First-principles data

When V2FeIr in P4/mmm is calculated with r²SCAN, the formation enthalpy is -0.3 eV atom⁻¹.
We ran r²SCAN on a Ni3SnN(2 1 0) slab in Pm-3m (treated as non-magnetic) and found that its γ_surf is 0.8 J m-2.
We ran r²SCAN on LaYH4 in R-3m and found that its magnetic moment per atom is 0.0 μB per atom.
When a Co2RuBe3(1 0 -1) slab in C2/m is calculated with r²SCAN, the electron work function is 4.4 eV.